Simulation summary

C26H12N4S2 (P-1); r²SCAN+rVV10; me* at 5° from the (100) plane normal 0.92 m0; electron effective mass at 5° from [01−1] 3.5 m0
barium titanium niobium oxide (BaTi2Nb2O6) (P4/mmm, tetragonal); r²SCAN+U; average Bader charge of Ba 1.60 e; average Bader charge of Ti 1.95 e; average Bader charge of Nb 1.24 e; average Bader charge of O -1.33 e
C15H18INO (P-1); r²SCAN+rVV10 shifted to the HSE06 gap; direct absorption edge (α = 1 μm⁻¹) 4.04 eV; calculated offset of the absorption onset above the band gap 0.03 eV; direct absorption edge (α = 10 μm⁻¹) 4.62 eV; optical absorption coefficient for vertical transitions at a wavelength of 589 nm 0.00 per μm; ideal solar cell efficiency for a 0.5 μm thick absorber with direct absorption only 0.0 %
Ba3WN4 (Pnma); r²SCAN shifted to the HSE06 gap; refractive index extrapolated to infinite wavelength 2.39; electronic part of the relative permittivity (εel) 5.71; refractive index at 589 nm 2.52; Δn(λ → ∞) 0.014; Δn(589 nm) 0.020; V-number 14
Ca3SeO6 (R-3); HSE06; calculated band gap Eg 4.23 eV
strontium palladium arsenide (Sr3PdAs4) (Immm, orthorhombic); HSE06; calculated band gap Eg 0.00 eV
sodium calcium aluminum hydride (NaCaAlH6) (F-43m, cubic); r²SCAN shifted to the HSE06 gap; refractive index extrapolated to infinite wavelength 1.92; electronic part of the relative permittivity (εel) 3.70; refractive index at 589 nm 1.98; V-number 21; direct absorption edge (α = 1 μm⁻¹) 4.43 eV; calculated offset of the absorption onset above the band gap 1.22 eV
BaYbCdSbP (Cmc2_1, orthorhombic); r²SCAN+rVV10; number of electrons in occupied 5p states per Ba atom 6.0; barium 5p band centre (filled states only, Fermi level at zero) -14.35 eV; number of electrons in occupied 5d states per Yb atom 1.9; number of electrons in occupied 4f states per Yb atom 13.8; ytterbium 4f band centre (filled states only, Fermi level at zero) -0.20 eV; number of electrons in occupied 4d states per Cd atom 9.9
RbUO2(AsO4) (C2/c, monoclinic); r2SCAN; number of electrons in occupied 4p states per Rb atom 6.0; occupied Rb 4p band center relative to the valence band maximum -8.42 eV; number of electrons in occupied 6d states per U atom 1.7; occupied U 6d band center relative to the valence band maximum -3.24 eV; number of electrons in occupied 5f states per U atom 2.6; occupied U 5f band center relative to the valence band maximum -1.69 eV
SrRhTeO6 (P312); r2SCAN; K/μ 2.23; longitudinal wave velocity 5.55 km s⁻¹; shear wave velocity 2.94 km s⁻¹; average speed of sound 3.28 km s⁻¹; Debye temperature 405 K; minimum lattice thermal conductivity 1.1 W/m·K
Mg-Zn-Sn compound Mg14ZnSn (Amm2, orthorhombic); r2SCAN; free-carrier plasma frequency 5.48 eV; rms band velocity at the Fermi level 8.27 ×10⁵ m/s; ρ·λ 14.2 ×10⁻¹⁶ Ω m²; min. plasma freq. 5.28 eV; largest principal plasma frequency 5.63 eV; ρ × λ (best axis) 14.0 ×10⁻¹⁶ Ω m²
manganese gallium carbide (Mn2GaC) (R-3m, rhombohedral); r2SCAN; mean imaginary dielectric constant ε₂ due to interband transitions at wavelengths of 800 to 2500 nm 30
La6P2NS3 (C2/m, monoclinic); r²SCAN+rVV10; average volume per atom 24.9 Å^3/atom
sodium calcium hafnium hydride (Na2CaHfH8) (I-4, tetragonal); r2SCAN; calculated band gap Eg 2.81 eV
alpha-Li7VN4; r2SCAN; shear modulus G 68.6 GPa; E 161 GPa; Poisson's ratio 0.18; mass per unit volume 2.37 g/cm3; B 83.2 GPa; elastic anisotropy index Aᵁ 0.98; vs experimental value: Li7VN4 (fluorite superstructure, P-43n): density 2.33 g/cm³ (X-ray diffraction)
potassium mercury plutonium oxide (K2HgPu3O12) (P-1, triclinic); r²SCAN+U; E above hull 100 meV/atom; mass per unit volume 6.34 g/cm3
sodium manganese oxide (Na8Mn4O11) (P1, triclinic); r²SCAN+U; effective density of states in the valence band at room temperature 4e+20 cm⁻³; separation of the two highest valence bands in the VBM spin channel 0.52 eV; E_VBM − E_VBM(opposite spin) 0.02 eV
Ti-Rh-Zn-In compound TiRh4Zn2In (P4/mmm, tetragonal); r2SCAN; number of electrons in occupied 3d states per Ti atom 2.7; titanium 3d band centre (filled states only, Fermi level at zero) -2.70 eV; number of electrons in occupied 4d states per Rh atom 8.5; rhodium 4d band centre (filled states only, Fermi level at zero) -2.52 eV; number of electrons in occupied 3d states per Zn atom 10; zinc 3d band centre (filled states only, Fermi level at zero) -7.07 eV
barium calcium silicide (BaCa4Si3) (P4/mmm, tetragonal); r2SCAN; elastic constant C11 70.2 GPa; elastic constant C12 21.7 GPa; elastic constant C13 22.4 GPa; elastic constant C33 80.8 GPa; elastic constant C44 26.9 GPa; elastic constant C66 28.9 GPa
ordered ZnTe0.5Se0.5 (P-4m2, tetragonal); r²SCAN+rVV10 shifted to the HSE06 gap; refractive index extrapolated to infinite wavelength 2.62; electronic part of the relative permittivity (εel) 6.85; refractive index at 589 nm 2.90; Δn(λ → ∞) 0.009; Δn(589 nm) 0.057; direct absorption edge (α = 1 μm⁻¹) 2.06 eV
Hf-Mn-Rh compound Hf3Mn2Rh (P4/mmm, tetragonal); r2SCAN; free-carrier plasma frequency 3.41 eV; rms band velocity at the Fermi level 3.32 ×10⁵ m/s; ρ·λ 16.1 ×10⁻¹⁶ Ω m²; min. plasma freq. 2.97 eV; largest principal plasma frequency 3.61 eV; ρ × λ (best axis) 13.6 ×10⁻¹⁶ Ω m²
Ta-Fe-Ga compound Ta6FeGa2 (P-62m, hexagonal); r2SCAN; Ta 5d projected DOS at the Fermi level (states/eV per Ta atom) 0.50; Fe 3d projected DOS at the Fermi level (states/eV per Fe atom) 0.65; Ga 4s projected DOS at the Fermi level (states/eV per Ga atom) 0.007; Ga 4p projected DOS at the Fermi level (states/eV per Ga atom) 0.090
nickel manganese selenide (Ni3MnSe4) (P-43m, cubic); r2SCAN; relative change in magnetic moment per unit volumetric strain, (dM/M)/(dV/V) 0.89; B 40.3 GPa
Dy2Tl (Pmmn); r2SCAN; E_form -0.39 eV/atom
Sc3Pu(BO3)4 (C2, monoclinic); r²SCAN shifted to the HSE06 gap; refractive index extrapolated to infinite wavelength 1.77; electronic part of the relative permittivity (εel) 3.14; refractive index at 589 nm 1.79; Δn(λ → ∞) 0.063; Δn(589 nm) 0.066; V-number 60
C8H12F6N4O6S2Zn (P-1); HSE06; calculated band gap Eg 6.24 eV
Na4UO2(CO3)3 (P-3c1, trigonal); r2SCAN; number of electrons in occupied 2p states per O atom 4.7; occupied O 2p band center relative to the valence band maximum -2.47 eV
Co-Rh-Ir compound CoRh9Ir2 (P4/mmm, tetragonal); r2SCAN; worst-axis resistivity scaling figure of merit ρ0 × λ 13.6 ×10⁻¹⁶ Ω m²
gallium chromium vanadium oxide (GaCr2VO6) (R3, rhombohedral); r²SCAN+U shifted to the HSE06 gap; refractive index extrapolated to infinite wavelength 2.17; electronic part of the relative permittivity (εel) 4.72; refractive index at 589 nm 2.24; Δn(λ → ∞) 0.020; Δn(589 nm) 0.023; V-number 22
Lu3Be2Si4 (C2/m); r2SCAN; L* (CIELAB colour) 79; CIELAB a* -4; CIELAB yellow-blue coordinate b* 2; chroma C* 5
Sc-Zn-In compound Sc5ZnIn4 (P4/mmm, tetragonal); r2SCAN; shear modulus G 32.3 GPa; E 84.6 GPa; Poisson's ratio 0.31; mass per unit volume 5.77 g/cm3; B 73.6 GPa; elastic anisotropy index Aᵁ 5.3
Hf2FeCoIr2Ga2 (P-4m2); r2SCAN; shear modulus G 71.8 GPa; E 186 GPa; Poisson's ratio 0.30; mass per unit volume 13.9 g/cm3; B 154 GPa; elastic anisotropy index Aᵁ 1.1